Computed values

1. AlBr2/W(110) adsorption system: rev-vdW-DF2 (remark: a bond is so stretched that an adsorbate may be little more than its pieces; some starts fell apart, so it may be short-lived) d_min(Al–W), adsorbate Al to surface W 2.60 angstrom, d_min(Br–W), adsorbate Br to surface W 2.66 angstrom, intramolecular Al–Br bond length of the adsorbed species 2.27 angstrom
2. AlCl3 adsorption on the pristine WC(0001) slab with W termination, associative (non-dissociative) adsorption at 1.14 nm⁻²: rev-vdW-DF2 (remark: at best metastable, as a reacted form is lower in r2SCAN+rVV10) d_min(Al_ads-W_surf) 2.76 angstrom